nickel ruthenium rhenium oxide (Ni2RuRe3O12) [Cmmm] | r2SCAN | volume: 10.6 Å³/atom
titanium tantalum carbide (TiTaC2) [R-3m] | r2SCAN | volume: 10.7 Å³/atom